Simulation summary

compound, theory, remark, result
asymmetric 48.6° grain boundary (2 -5 0)/(-14 -1 8) (Σ87) in fcc Rh, RPBE, not checked against measurements, grain boundary energy 1.52 J m⁻²
asymmetric 60° (-9 3 4)/(-5 -1 20) GB in C11b-WSi2, GGA-PBEsol, not checked against measurements, grain boundary energy 1.61 J m⁻²
the Σ43 (761)[-111] symmetric tilt grain boundary in fcc Cu, GGA-PBEsol, the same calculation in r2SCAN missed its lab check, grain boundary energy 0.756 J m⁻²
the Σ9 (114)[1-10] symmetric tilt grain boundary in CsCl-type RuAl, GGA-PBEsol, not checked against measurements, grain boundary energy 1.648 J m⁻²
(22-41)[1-100] STGB in hcp Ru, GGA-PBEsol, the same calculation in r2SCAN missed its lab check, grain boundary energy 1.996 J m⁻²
(21-33) twin interface in Zr (hcp), GGA-PBEsol, the same calculation in r2SCAN missed its lab check; may depend on the cell's size, grain boundary energy 0.603 J m⁻²
WC-type WC (11-25) twin boundary, RPBE, not checked against measurements, grain boundary energy 3.615 J m⁻²
Σ9 (111)/(-1-15)[1-10] asymmetric tilt grain boundary in bcc Ta, GGA-PBEsol, the same calculation in r2SCAN missed its lab check; may depend on the cell's size, grain boundary energy 1.456 J m⁻²
Σ19 (532)[-111] symmetric tilt grain boundary in diamond-cubic Si, GGA-PBEsol, not checked against measurements, grain boundary energy 0.748 J m⁻²
Σ3(55-1)/(117)[1-10] asymmetric tilt GB in diamond cubic Ge, GGA-PBEsol, not checked against measurements; may depend on the cell's size, grain boundary energy 0.369 J m⁻²
Σ19 (116)[1-10] symmetrical tilt grain boundary in body-centered cubic molybdenum, RPBE, the same calculation in r2SCAN missed its lab check, grain boundary energy 1.921 J m⁻²
(210) twin boundary in monoclinic HfO2, r²SCAN, not checked against measurements; a lower structure may exist, grain boundary energy 1.608 J m⁻²; V_exc/A 0.06 angstrom